Simulation summary

When a neutral oxygen interstitial (O_i) in Li2Fe2CS [P4mm] (24-atom cell) is calculated with GGA-PBEsol, the largest displacement magnitude among host-lattice atoms is 1.076 Å.

When the (0001) surface of Ru3Ga [P63/mmc] (8.6 Å film) is calculated with GGA-PBE, the mean density of states in a window of roughly ±0.2 eV centred on EF is 1.367 states/eV per atom.

We ran revPBE+D3(BJ) on silicon incorporated on the gallium sublattice (SiGa) in Ga4As3P [P-43m] (1 in 16) (remark: doubtful: it includes the strain energy of another functional's geometry) and found that its substitution energy E_sub is 1.5 eV.

We ran r²SCAN on GaAlSb2 [Cm] and found that its unit cell dimension a is 14.44 Å, its cell length b is 4.357 Å, its c-axis lattice parameter is 15.08 Å and its conventional unit-cell parameter β is 100.1 deg.